Simulation summary

LAK on r2SCAN geometries gives an O atom (bonded to 3 In at 2.05 to 2.34 Å) in amorphous InGaZnO4 (cooled at 3 K/ps) (defect-free, quenched sample 4) (remark: such values missed their lab check; a learned potential made the glass) a quadrupole coupling C_Q of ¹⁷O of 3.16 MHz.